Simulation summary

1. gas-phase reaction e + GeHBr → GeH + Br⁺ + 2e: PBE0-D3(BJ)//ωB97X-D3(BJ) (remark: not checked against measurements) 0 K thermochemical threshold energy 15.25 eV
2. dipolar dissociation (DD) channel e⁻ + NiCl(NH2) → Cl⁻ + [Ni(NH2)]⁺ + e⁻ (gas phase): CCSD(T)//ωB97X-D3(BJ) (remark: not checked against measurements) 0 K thermochemical threshold energy 8.31 eV
3. formation of the CO⁺/Co(SiH3)(CO)⁻ ion pair in electron collisions with free Co(SiH3)(CO)2 molecules: r2SCAN-D4//ωB97X-D3(BJ) (remark: not checked against measurements; a ground state's spin is unsure) 0 K thermochemical threshold energy 13.36 eV
4. gas-phase dissociative electron attachment e⁻ + GaCl2(Me-amd) → GaCl2 + Me-amd⁻, Me-amd: N,N'-dimethylacetamidinato: r2SCAN-D4//ωB97X-D3(BJ) (remark: not checked against measurements) 0 K thermochemical threshold energy 2.34 eV
5. gas-phase dissociative ionization e⁻ + TaCl4(OPh) → TaCl3(OPh) + Cl⁺ + 2 e⁻: PBE0-D3(BJ)//ωB97X-D3(BJ) (remark: not checked against measurements) 0 K thermochemical threshold energy 16.88 eV
6. the gas-phase dissociative electron attachment e⁻ + (CF3)2CO → CF3C(O)CF2 + F⁻, parent molecule: hexafluoroacetone: B2GP-PLYP-D3(BJ)//ωB97X-D3(BJ) (remark: not checked against measurements) 0 K thermochemical threshold energy 1.36 eV
7. gas-phase dissociative electron attachment e⁻ + PO(OMe)2 → PO(OMe)⁻ + OCH3: CCSD(T)//ωB97X-D3(BJ) (remark: not checked against measurements) 0 K thermochemical threshold energy 1.64 eV
8. the gas-phase dissociative electron attachment e⁻ + F3NO → NF3 + O⁻: PBE0-D3(BJ)//ωB97X-D3(BJ) (remark: not checked against measurements) 0 K thermochemical threshold energy 1.70 eV
9. gas-phase dissociative ionization e⁻ + AlMe(NHtBu) → Al(NHtBu) + CH3⁺ + 2 e⁻: PBE0-D3(BJ)//ωB97X-D3(BJ) (remark: not checked against measurements) 0 K thermochemical threshold energy 11.75 eV
10. dissociative attachment process e + SbFCl2 → F⁻ + SbCl2 in the gas phase: ωB97M-V//ωB97X-D3(BJ) (remark: not checked against measurements) 0 K thermochemical threshold energy 1.26 eV
11. the gas-phase dissociative electron attachment e⁻ + Te(vinyl)2 → Te(vinyl)⁻ + C2H3: ωB97M-V//ωB97X-D3(BJ) (remark: not checked against measurements) 0 K thermochemical threshold energy 0.68 eV
12. gas-phase reaction e + ReBr2 → ReBr + Br⁺ + 2e: CCSD(T)//ωB97X-D3(BJ) (remark: not checked against measurements; a ground state's spin is unsure) 0 K thermochemical threshold energy 15.63 eV
13. dissociative attachment process e + OsOF → F + OsO⁻ in the gas phase: r2SCAN-D4//ωB97X-D3(BJ) (remark: not checked against measurements) 0 K thermochemical threshold energy 3.10 eV
14. gas-phase dissociative ionization e⁻ + ZrCl3(OiPr) → ZrCl3⁺ + OiPr + 2 e⁻: ωB97M-V//ωB97X-D3(BJ) (remark: not checked against measurements) 0 K thermochemical threshold energy 12.95 eV
15. dissociative attachment process e + CH2I2 → H⁻ + CHI2 in the gas phase: r2SCAN-D4//ωB97X-D3(BJ) (remark: not checked against measurements) 0 K thermochemical threshold energy 3.18 eV
16. gas-phase ion-pair formation e⁻ + MnMe(CO)4 → Mn(CO)4⁺ + CH3⁻ + e⁻: B2GP-PLYP-D3(BJ)//ωB97X-D3(BJ) (remark: not checked against measurements; a ground state's spin is unsure) 0 K thermochemical threshold energy 10.33 eV